Calculated properties

compound & space group & case & theory & remark & result \\
\hline
CoSnZn & - & (100) thin film, about 10 Å thick (on the ordered crystal's own axes), with Fe for the outermost Co & HSE & - & spin polarization near the Fermi level -0.35 %; maximum site-projected spin moment 2.894 Bohr magnetons \\
PbSnSe2 & C2/m & - & GGA-PBEsol & - & atomic volume 27.3 Å^3/atom \\
tetragonal Cd$_{5}$S$_{4}$Se & I$\bar{4}$, #82 & neutral $\mathrm{v_{Cd}}$ (next to 4 S), 30-atom cell, from the pure elements & GGA-PBEsol & doubtful & defect formation energy 4.01 eV \\
Mg$_{2}$ScSn$_{3}$ & - & (100) thin film, about 9 Å thick ({110} on the underlying tetragonal axes), with In for the outermost Mg & r²SCAN-L & - & workfunction 3.96 eV \\
hexagonal H$_{3}$O$_{3}$Tb(0001) surface & - & 8.8 Å film & GGA-PBEsol & - & surface energy γ 0.65 J m-2 \\
hexagonal AlPd$_{2}$Y & P6$_{3}$/mmc, #194 & $\mathrm{Si_{Al}}$, 1 in 8 & SOGGA & - & ΔE$_{sub}$ -0.12 eV \\
tetragonal CoCu$_{2}$(001) surface & I4/mmm, #139 & 5.5 Å film & PET-OMat-S (machine-learned potential) & - & surface energy γ 1.60 J m-2 \\
Nb2MoAl9 & C2/m & neutral Mo-on-Al antisite (site 3 of 5), 36-atom cell & GGA-PBEsol & - & near-Fermi-level density of states (DOS, window half-width ≈ 0.4 eV) 0.388 states/eV per atom; total spin magnetic moment of the cell 0.000 Bohr magnetons; maximum site-projected spin moment 0.000 Bohr magnetons \\
rhombohedral F$_{6}$NiPt & R$\bar{3}$, #148 & neutral $\mathrm{v_{Ni}}$, 32-atom cell & GGA-PBEsol & - & total spin magnetic moment of the cell 8.002 Bohr magnetons; maximum site-projected spin moment 1.648 Bohr magnetons \\
CaIr2Zn4 & I4/mmm & (101) surface, 12.3 Å film & HSE & - & theoretical band gap 0.00 eV \\
monoclinic As$_{2}$InSr$_{2}$ & Cc, #9 & neutral $\mathrm{H_{i}}$, 30-atom cell & TASK & - & near-Fermi-level density of states (DOS, window half-width ≈ 0.4 eV) 0.121 states/eV per atom \\
monoclinic AgF$_{6}$GaRb & C2, #5 & - & r²SCAN & - & theoretical band gap 0.00 eV \\